half-Heusler TiPtGe (space group F-43m), +1.5% biaxial strain in the (110) plane by PBEsol on HSE06 bands with spin–orbit coupling -> μh (300 K, directional average) 105.5 cm² V⁻¹ s⁻¹, mean mobility of holes parallel to the strained plane at 300 K 71.32 cm² V⁻¹ s⁻¹, hole drift mobility perpendicular to the plane of strain (T = 300 K) 173.9 cm² V⁻¹ s⁻¹
YScIn2N4 (space group #119), (001) biaxial strain, ε = +1.5% by PBEsol on HSE06 bands with spin–orbit coupling (remark: doubtful) -> μh (300 K, directional average) 42.27 cm² V⁻¹ s⁻¹
MgGeN2 (space group #122), (110) biaxial strain, ε = -3.6% by PBEsol on HSE06 bands with spin–orbit coupling (remark: doubtful) -> μh (300 K, directional average) 45.32 cm² V⁻¹ s⁻¹, mean mobility of holes parallel to the strained plane at 300 K 45.34 cm² V⁻¹ s⁻¹